First-principles data

Within r²SCAN+rVV10, a T-phase (P42/nmc) HfO2 (100) film with 12 layers of metal ions and vacuum on both sides (pristine surface, indexed using lattice parameters 3.6, 3.6 and 5.2 Å) (remark: not checked against measurements) is found to have an energy of the parent bulk crystal relative to the bulk monoclinic (P21/c) phase of 127.8 meV per cation.

Within r²SCAN+rVV10, a freestanding ZrO2 membrane with (011) faces and 8 cation layers, derived from the centrosymmetric Pbcn polymorph (planes indexed using lattice constants 5.0, 5.6, 5.2 Å, after adsorption of 2 H2O on each face of the 38 Å² cell) (remark: not checked against measurements) is found to have an energy of the parent bulk crystal relative to the bulk monoclinic (P21/c) phase of 142.5 meV per cation.

Within one-shot HSE06 on r²SCAN+rVV10 orbitals and geometries, a T-phase (P42/nmc) Hf0.5Zr0.5O2 (112) film with 8 layers of metal ions and vacuum on both sides (alternating Hf/Zr planes, 2 F substituting for each of 3 O per 37 Å² per side, indexed to a 3.6 × 3.6 × 5.2 Å cell) (remark: not checked against measurements) is found to have an energy of the parent bulk crystal relative to the bulk monoclinic (P21/c) phase of 125.9 meV per cation.